Computed values

Zr$_2$Rh$_2$Ag (100) surface in P4/mbm, tetragonal, 11.2 Å film
functional: DFT-PBEsol
theoretical E$_{gap}$: 0.0 eV

ZnInLaTe2Se in Pm, no. 6
functional: AM05+U
theoretical E$_{gap}$: 0.7 eV

SrSn$_2$Se$_3$ (010) surface in Pmc2$_1$, orthorhombic, 11.0 Å film
functional: HISS
theoretical E$_{gap}$: 1.8 eV

TiMnRh2 in P4/mmm, (110) surface, 4.3 Å film
functional: DFT-r2SCAN
theoretical E$_{gap}$: 0.0 eV

tetragonal VIr (101) surface, 4.4 Å film
functional: DFT-HSE06
theoretical E$_{gap}$: 0.0 eV

Sr$_3$Zn$_2$Sn$_4$ (110) surface in C2/m, monoclinic, 8.7 Å film
functional: DFT-PBEsol
theoretical E$_{gap}$: 0.0 eV

Mg3ZnSe3Te in Pmm2
functional: DFT-HSE06
theoretical E$_{gap}$: 2.5 eV

Ag$_3$PtAlGa in Pm, monoclinic
functional: DFT-HSE06
theoretical E$_{gap}$: 0.0 eV

La$_3$Zn$_2$ (101) surface in I4/mmm, tetragonal, 7.3 Å film
functional: DFT-HSE06
theoretical E$_{gap}$: 0.0 eV

Ba$_2$Si (010) surface in Pnma, orthorhombic, 10.5 Å film
functional: DFT-HSE06
theoretical E$_{gap}$: 0.4 eV

Ba$_2$Pt$_2$Al in R$\bar{3}$m, rhombohedral
functional: DFT-r2SCAN
theoretical E$_{gap}$: 0.0 eV

MgTaRh$_2$ in I4/mmm, tetragonal
functional: HISS
theoretical E$_{gap}$: 0.0 eV